* Al<sub>2</sub>BNP<sub>2</sub> (space group Cm): DFT (PBEsol) E<sub>f</sub> -0.60 eV atom⁻¹
* CsMg<sub>2</sub>Cd<sub>2</sub>As<sub>3</sub> (space group Pmmm): DFT (PBEsol) E<sub>f</sub> -0.46 eV atom⁻¹
* Na2NiH4 (space group I4/mmm): DFT-LDA E<sub>f</sub> -0.35 eV atom⁻¹
* Ti5Se3S (space group Cm): optPBE-vdW E<sub>f</sub> -1.14 eV atom⁻¹
* Mg<sub>2</sub>ScAu<sub>2</sub>Ga<sub>2</sub> (space group R-3m): DFT (PBEsol) E<sub>f</sub> -0.59 eV atom⁻¹
* Mg<sub>3</sub>Cu<sub>2</sub>In<sub>2</sub> (space group R-3m): DFT-LDA (remark: doubtful: it includes the strain energy of another functional's geometry) E<sub>f</sub> -0.08 eV atom⁻¹
* Ti<sub>2</sub>TaNbNi<sub>2</sub>Ga<sub>10</sub> (space group I4/mmm): DFT (PBEsol) E<sub>f</sub> -0.26 eV atom⁻¹
* Cs2Cd2PBi (space group P4mm): TM E<sub>f</sub> -0.32 eV atom⁻¹
* MgScRhPt (space group F-43m): r2SCAN meta-GGA E<sub>f</sub> -1.02 eV atom⁻¹
* Pt5Al (space group Cmmm): r2SCAN meta-GGA E<sub>f</sub> -0.49 eV atom⁻¹
* CrCo<sub>6</sub>Sn (space group P4/mmm): PET-OMat-S (machine-learned potential) E<sub>f</sub> 0.05 eV atom⁻¹
* LaCoSiP (space group P4/nmm): HSE06 hybrid DFT E<sub>f</sub> -0.93 eV atom⁻¹
* Tl<sub>2</sub>LiCrH<sub>6</sub> (space group P-3m1): WC E<sub>f</sub> 0.11 eV atom⁻¹
* Mo<sub>3</sub>IrPtAl<sub>3</sub> (space group P3), P3-ordered, unlike-pair fraction 50%: DFT (PBEsol) E<sub>f</sub> -0.25 eV atom⁻¹
* C<sub>4</sub>H<sub>20</sub>Al<sub>4</sub>Cl<sub>2</sub>P<sub>2</sub>O<sub>6</sub> (space group P-1): SevenNet-l3i5+D3(BJ) (machine-learned potential) E<sub>f</sub> -0.79 eV atom⁻¹
* C<sub>14</sub>H<sub>4</sub>Se<sub>12</sub> (space group P2<sub>1</sub>): DFT-LDA (remark: doubtful: it includes the strain energy of another functional's geometry) E<sub>f</sub> 0.68 eV atom⁻¹
* Cs<sub>2</sub>Mg<sub>2</sub>Zn<sub>6</sub>As<sub>3</sub>P<sub>3</sub> (space group C2), C2-ordered, unlike-pair fraction 67%: DFT (PBEsol) E<sub>f</sub> -0.38 eV atom⁻¹
* TiNbSb (space group I4mm): r²SCAN+rVV10 (remark: doubtful: it includes the strain energy of another functional's geometry) E<sub>f</sub> -0.40 eV atom⁻¹
* Tl<sub>2</sub>Ti<sub>2</sub>O<sub>7</sub> (space group C2/m): SCAN+rVV10 E<sub>f</sub> -2.17 eV atom⁻¹
* Mo<sub>4</sub>GaTe<sub>4</sub>Se<sub>4</sub> (space group F-43m): DFT-LDA (remark: doubtful: it includes the strain energy of another functional's geometry) E<sub>f</sub> -0.49 eV atom⁻¹
* Re<sub>2</sub>Sn<sub>3</sub>Te<sub>10</sub> (space group P-3m1): rev-vdW-DF2 E<sub>f</sub> 0.11 eV atom⁻¹
* Hf<sub>2</sub>CoAl<sub>3</sub> (space group Cmmm): r2SCAN meta-GGA E<sub>f</sub> -0.32 eV atom⁻¹
* YPb2 (space group I41/amd): HSE06 hybrid DFT E<sub>f</sub> -0.23 eV atom⁻¹; vs experiment: YPb2 (phase not stated): formation enthalpy = -111.7 kJ/mol (direct isoperibol calorimetry)
* CdTiCl<sub>6</sub> (space group R-3): PET-OMat-S (machine-learned potential) E<sub>f</sub> -1.51 eV atom⁻¹